| Compound | Symmetry | System | Method | Remark | Result |
|---|---|---|---|---|---|
| GeSn3Si2N8 | C2 | +0.75% biaxial strain in the (001) plane | GGA-PBEsol | - | harmonic mean of the directional hole effective masses 1.506 m_e; energy relative to the unstrained structure 1.017 meV per atom; average of the two in-plane principal stresses (tension taken as positive) 2.249 GPa |
| ZrHfSi$_{4}$N$_{8}$ | Pm | - | GGA-PBEsol | doubtful | harmonic mean of the directional hole effective masses 1.943 m_e |
| hexagonal Na$_{2}$CO$_{3}$ | - | ε$_{biax}$ = +3% in the (0001) plane | WC | doubtful | harmonic mean of the directional hole effective masses 2.304 m_e |
| GeSiO$_{4}$ | C2 | - | LDA | - | harmonic mean of the directional hole effective masses 4.517 m_e |
| InGa$_{2}$N$_{3}$ | R3 | ε_[0001] = +1.6%, uniaxial | GGA-PBEsol | - | harmonic mean of the directional hole effective masses 0.258 m_e; energy relative to the unstrained structure 2.686 meV per atom; axial stress under uniaxial loading (tensile positive) 4.381 GPa |
| Al$_{2}$InScN$_{4}$ | P3m1 | - | GGA-PBE | - | harmonic mean of the directional hole effective masses 0.734 m_e; Voigt–Reuss–Hill shear modulus 70.34 GPa; E$_{VRH}$ 183.3 GPa; C$_{11}$ 255.9 GPa; C$_{12}$ 104.2 GPa |
| BiAu$_{2}$SbS$_{4}$ | Cc | ε_[001] = +1%, uniaxial | GGA-PBE | - | harmonic mean of the directional hole effective masses 0.671 m_e; energy relative to the unstrained structure 0.024 meV per atom; axial stress under uniaxial loading (tensile positive) 0.027 GPa |
| Pb$_{2}$Cs$_{2}$Cl$_{3}$Br$_{3}$ | Cm | +1.6% biaxial (100) strain at constant perpendicular cell length | LDA | - | harmonic mean of the directional hole effective masses 0.212 m_e; energy relative to the unstrained structure 2.563 meV per atom; average of the two in-plane principal stresses (tension taken as positive) 0.763 GPa |
| Co$_{4}$Zr$_{4}$Sb$_{3}$As | P$\bar{4}$3m | - | GGA-PBE | - | harmonic mean of the directional hole effective masses 1.394 m_e; Voigt–Reuss–Hill shear modulus 77.96 GPa; E$_{VRH}$ 196.9 GPa; C$_{11}$ 266.1 GPa; C$_{12}$ 74.26 GPa |
| Pb$_{3}$F$_{5}$I | Cmc2$_{1}$ | - | r²SCAN | - | harmonic mean of the directional hole effective masses 1.640 m_e |
| GaIn$_{3}$Se$_{2}$S$_{2}$ | P3m1 | +3% biaxial (0001) strain at constant perpendicular cell length | r2SCAN+D3(BJ) | - | harmonic mean of the directional hole effective masses 0.397 m_e |
| InAl$_{3}$N$_{4}$ | I4/mmm | - | LDA | - | harmonic mean of the directional hole effective masses 0.474 m_e |
| Zn$_{3}$MgO$_{4}$ | P3m1 | under 3 GPa | GGA-PBEsol | - | harmonic mean of the directional hole effective masses 0.696 m_e |
| spinel CdIn2O4 | Fd-3m | +2.4% biaxial strain in the (001) plane, other dimensions held | AM05 | doubtful | harmonic mean of the directional hole effective masses 3.342 m_e |
| MgLa2O4 | I4/mmm | - | PBE+rVV10L | - | harmonic mean of the directional hole effective masses 1.880 m_e |
| Al$_{2}$Ga$_{2}$InAs$_{5}$ | I$\bar{4}$m2 | ε$_{biax}$ = +1% in the (001) plane | revPBE | - | harmonic mean of the directional hole effective masses 0.068 m_e; energy relative to the unstrained structure 1.435 meV per atom; average of the two in-plane principal stresses (tension taken as positive) 0.915 GPa |
| defect chalcopyrite Ga$_{2}$HgSe$_{4}$ | I$\bar{4}$ | ε_[001] = -1.5%, uniaxial | GGA-PBE | - | harmonic mean of the directional hole effective masses 0.235 m_e |
| YIn4N5 | R-3m | - | LDA | doubtful | harmonic mean of the directional hole effective masses 0.422 m_e |
| AlInO$_{3}$ | Cm | - | SCAN | doubtful | harmonic mean of the directional hole effective masses 2.743 m_e |
| Ga5AlP6 | Cm | - | GLLB-SC | - | harmonic mean of the directional hole effective masses 0.267 m_e |
| NaLuHf2O6 | Pmm2 | - | GGA-PBEsol | doubtful | harmonic mean of the directional hole effective masses 1.633 m_e |
| β-B$_{2}$HfO$_{5}$ | - | - | GGA-PBE | - | harmonic mean of the directional hole effective masses 3.784 m_e |
| W$_{2}$S$_{3}$Te | Pmc2$_{1}$ | -3.6% [100] uniaxial strain, lateral dimensions fixed | r2SCAN+rVV10 | - | harmonic mean of the directional hole effective masses 1.067 m_e |
| Si8CGe7 | C2 | +1.5% biaxial strain in the (001) plane | AM05 | doubtful: the gap is so narrow that the bands may be inverted | harmonic mean of the directional hole effective masses 0.180 m_e |